First-principles data

[hybrid DFT (HSE06)] 4H-SiC (No. 186), Be_C, 4H, Be_C(k), q = +4, Be atom relaxed off-site, akin to an Be_i–vacancy complex (remark: from a small supercell, whose images affect the defect strongly): 6th shortest Be···Si contact distance among Si atoms adjacent to Be or to its initial position = 2.41 angstrom, longitudinal spring constant between beryllium and its 6th nearest silicon atom among the neighbors of its relaxed and initial positions = 2.8 eV/Å², 7th shortest Be···Si contact distance among Si atoms adjacent to Be or to its initial position = 4.01 angstrom, longitudinal spring constant between beryllium and its 7th nearest silicon atom among the neighbors of its relaxed and initial positions = 1.2 eV/Å²